Simulation summary

HSE06 predicts that orthorhombic NaLiWO$_{4}$ in No. 24 has a calculated smallest direct band-gap energy E$_{g}$,dir of 6.44 eV.

r2SCAN+U gives orthorhombic BaNi$_{3}$O$_{6}$ in No. 63 a density of 5.22 g cm⁻³ and an energy relative to competing phases of 30 meV atom⁻¹.